DFT results

| Compound | Symmetry | Case | Theory | a_iso(¹⁷O) [MHz] | ¹⁷O axial hyperfine parameter b with A∥ = a + 2b [MHz] | Quadrupolar coupling constant χ of oxygen-17 [MHz] | Voronoi spin population of the atom [electrons] |
|---|---|---|---|---|---|---|---|
| monoclinic HfO2 | P21/c | La on Hf's site next to a vacancy of O, charge 0, spin 1/2, on the O site with 3 Hf at a mean 2.08 Å, about C1 symmetry, nucleus: O with 3 Hf at 2.08 to 2.13 Å and 1 La at 3.13 Å, 2.13 Å from the atom with the most spin | DD-PBE0 on HSE06 geometries | -7.93 | -2.17 | -1.14 | 0.036 |